Simulation summary

According to r²SCAN, chalcopyrite BeSiN2 (I-42d) has a crystallographic density Dx of 3.25 g/cm3 and a cohesive energy per atom of 5.91 eV/atom. In the lab, BeSiN2 (wurtzite, P63mc) shows a density of 3.24 g/cm³ (X-ray density). According to r²SCAN, BeZnGe2N4 (I-42m) has a formation energy of -0.5 eV/atom. According to r2SCAN+rVV10, ordered Cs0.5Li0.5YS2 (Cmcm) has a net spin moment of 0.0 Bohr magnetons per atom. At the r2SCAN+DMFT at 600 K level, RuLi2O3 (P21/m) (double counting: following, bands: r2scan, kelvin: 600) shows a magnetic-ion contribution to the states at the poorer edge of the DMFT gap (0 if there is no gap or a wide band sets it) of 0.00 %. At the HSE06 level, Ag3Hf2F14 (C2/m) shows a computed band-gap energy of 2.8 eV. At the HSE06 level, SrAuO2 (C2/m) shows a computed band-gap energy of 2.9 eV. According to r²SCAN, CaAl2As2O7 (R32) has a net spin moment of 0.0 Bohr magnetons per atom. At the r2SCAN+rVV10 level, chalcopyrite ZnSiAs2 (I-42d) shows a V/N of 21 Å³ per atom.